{"compound": "β-Mo2N(001) surface reaction MoONCl2(ad) + H(ad) → MoONCl(ad) + HCl(ad) (Mo/N termination)", "method": "RPBE//rev-vdW-DF2", "remark": "this method puts whole depositions too far uphill", "ΔrE for separately adsorbed species [eV]": 1.70}
{"compound": "aqueous [MoO3F(OH)]²⁻", "system": "distorted trigonal bipyramidal, singlet", "method": "B3LYP-D4/C-PCM with no outer waters", "length of the Mo–F bond [Å]": 2.148, "r(Mo-oxo) [Å]": 1.752, "molybdenum–hydroxide bond length [Å]": 2.001}
{"compound": "GaN (gallium(III) nitride)", "space_group": "P63mc", "system": "Fe replacing Ga at a screw-type threading dislocation with a c-type Burgers vector, Burgers vector b = [0001], ξ ∥ [0001], most stable core structure found, defect spacing of 10.4 Å along the dislocation line", "method": "HSE06 on r²SCAN geometries", "remark": "not checked against measurements", "most stable charge state at the dislocation core with the Fermi level at mid-gap [e]": 1, "equilibrium charge state q in the bulk for EF = E_VBM + Eg/2 [e]": 0.00, "Fermi level above the bulk VBM at which the defect at the core changes between charge states +1 and 0 [eV]": 1.93, "Fermi level above the bulk VBM at which the defect at the core changes between charge states 0 and -1 [eV]": 2.17, "(0/-1) transition level above the bulk valence band maximum for the defect in bulk material [eV]": 2.73}
{"compound": "loss of one H atom from adsorbed CH3C(CH3)NCCH3 to the surface, forming CH3C(CH2)NCCH3* and H*, on Si-terminated CoSi2(111)", "method": "harmonic transition-state theory on r²SCAN+rVV10//rev-vdW-DF2", "remark": "the same calculation in rev-vdW-DF2 missed its lab check on barriers", "200 °C forward rate constant, log10(k/s⁻¹)": 4.7, "300 °C forward rate constant, log10(k/s⁻¹)": 6.1, "400 °C forward rate constant, log10(k/s⁻¹)": 7.1, "log10 of the reverse rate constant in s⁻¹ at 300 °C, per site at unit coverages": 4.7}
{"compound": "4H-silicon carbide", "system": "carbon self-interstitial, net magnetization 0 μB (q = +2), 1 μB (q = +1)", "method": "DD-r²SCAN", "remark": "such barriers missed their lab check, and real ones can be far lower", "Marcus barrier height for electron trapping at the defect with charge +2 [eV]": 1.69, "classical hole capture barrier at charge +1 from the configuration coordinate diagram [eV]": 0.15, "Marcus hole-capture barrier, q = +1 [eV]": 0.14}
{"compound": "an isolated pair of neutral Si and Ni atoms", "system": "lowest electronic state found, head-on collision, by centre-of-mass energy", "method": "scalar-relativistic LDA", "remark": "not checked against measurements", "minimum approach distance at an energy of 1 eV [Å]": 1.455, "minimum approach distance at an energy of 3 eV [Å]": 1.401, "minimum approach distance at an energy of 10 eV [Å]": 1.273, "minimum approach distance at an energy of 30 eV [Å]": 1.090, "minimum approach distance at an energy of 100 eV [Å]": 0.868, "minimum approach distance at an energy of 300 eV [Å]": 0.672}
{"compound": "anatase TiO2 with 1 Zr for Ti in 8 formula units", "system": "(101) film at -2% biaxial strain, space group Cm, the ideal anatase cell's axes, single domain at 0 K and fixed strain", "method": "DFT (LDA)", "remark": "the same calculation in r2SCAN+rVV10 missed its lab check", "mean static dielectric constant ε0": 41.5, "static dielectric constant perpendicular to the film": 62.3, "static κ along the a axis": 60.7, "zero-frequency dielectric constant for E ∥ b": 39.6, "static permittivity parallel to the c axis": 24.3}
{"compound": "amorphous In-Zn-O with In:Zn = 1:2", "system": "Zn atom (bonded to 4 O; 2.58 Å from the defect) at interstitial H (charge +1; as a hydroxyl; nearest metals Zn at 2.4 Å, Zn at 2.6 Å, Zn at 2.6 Å, In at 2.7 Å and In at 2.8 Å)", "method": "DFT (r2SCAN)", "remark": "such values missed their lab check; a learned potential made the glass", "electric quadrupole interaction constant C_Q(⁶⁷Zn) [MHz]": 18.8, "asymmetry ηQ of the quadrupole coupling tensor": 0.83}
{"compound": "ZrSiO4 glass", "system": "reaction Si-O + H2O → Si-OH + H-O of one molecule with one Si-O bond, for cleavage of one typical 1.58 Å bond between the Si under attack (bound to 4 O) and the departing O (bound to 1 Si and 1 Zr, bond angle 140°)", "method": "r²SCAN+rVV10", "remark": "a learned potential made the glass; other bonds change too; the attacked bond doesn't fully break", "zero-point energy (ZPE) contribution to the transition state energy, referenced to the isolated molecule and the empty glass [eV]": 0.01, "ZPE correction to ΔE_rxn (relative to the separated gas molecule and glass) [eV]": 0.12}
{"compound": "clean Cu(111)", "system": "F atom (bonded to Al, and to Cu of the surface) of intact adsorbed AlMe2F, 1.14 nm⁻² coverage", "method": "PBEsol ΔSCF on r²SCAN+rVV10 geometries", "remark": "its lab check passed, but had no case like this", "Fermi-referenced F 1s XPS binding energy calibrated to a single measured peak [eV]": 684.18}
{"compound": "gas-phase reaction RhCl(cod) → RhCl + cod", "system": "cod: 1,5-cyclooctadiene", "method": "PBE0-D3(BJ)", "shortest Rh-C distance to the leaving ligand in the reactant [Å]": 2.048, "maximum Rh-C distance to the leaving ligand in the reactant [Å]": 2.118, "total Wiberg-Mayer bond order to the leaving ligand": 2.27, "Bader charge of the leaving ligand in the reactant [e]": 0.07, "vertical bond dissociation energy, electronic energy only [kJ mol⁻¹]": 446}
{"compound": "W2C (tungsten semicarbide)", "space_group": "P-31m", "system": "tungsten-site silicon", "method": "DFT (r2SCAN)", "net Bader charge of silicon [e]": 1.52, "local magnetic moment on Si [μB]": 0.0, "defect relaxation volume [Å³]": -2.5, "d_min(Si-C) [Å]": 1.99, "d_min(Si-W) [Å]": 2.51}
{"compound": "amorphous HfO2 surface with OH at an areal density of 6.7 nm⁻²", "system": "surface O atom (bonded to 3 Hf; 3.9 Å below the adsorbate-free surface's top heavy atom) beside reacted MoOCl4 (split into Cl3MoO (on O) and Cl (on Hf)), 0.84 nm⁻² coverage", "method": "r²SCAN+rVV10", "remark": "one small patch, and a learned potential made the glass; other products may be lower", "shortest O-Hf bond distance [Å]": 2.00, "longest O–Hf bond [Å]": 2.16}
{"compound": "gaseous GeF4(thf)", "system": "name: tetrafluoro(tetrahydrofuran)germanium", "method": "ωB97M-V without VV10//ωB97X-D3(BJ)", "remark": "not checked against measurements", "mean static electronic polarizability ⟨α⟩ [Å³]": 11.6}
{"compound": "(101)-oriented alpha-cristobalite SiO2 with 4.9 Q3 Si-OH surface sites per nm²", "system": "band of the skeletal bend at C bonded to Mo and O (mixed with the skeletal bend at Mo bonded to five C and O; antisymmetric Mo-C stretch of C bonded to Mo and O; the 4th highest in wavenumber of 4 such; 5 modes per cell) at the reacting site after the step Mo(CO)6 → Mo(CO)5* + CO, simulation cell of 1.6 nm²", "method": "DFT (PBEsol)", "remark": "not checked against measurements; the product may have lower forms; less sure, as it couples to atoms that were held", "integrated IR absorption intensity per cell, polarised along the surface normal [km/mol]": 5.5}
{"compound": "amorphous silicon nitride with excess silicon and 13 at.% incorporated H (SiN:H, simulated as Si52N56H16)", "system": "reaction Si-Si + HF → Si-F + H-Si of one molecule with one Si-Si bond, at one 2.44 Å bond picked for a low product, with the attacked Si bonded to 3 N and 1 Si, and the leaving Si to 3 N and 1 Si at angles of 90°, 114° and 119° to the bond", "method": "rev-vdW-DF2 on r²SCAN+rVV10 geometries", "remark": "not checked against measurements; the glass is a bond-switching model", "insertion energy of the intact molecule from the gas phase to a site beside the bond in the empty glass [eV]": 0.83}